According to DFT-r2SCAN, FeNiAs4 [No. 14] (elements: Fe and Ni) has a formation energy E_f of the most favorable Fe–Ni swap defect of -0.09 eV.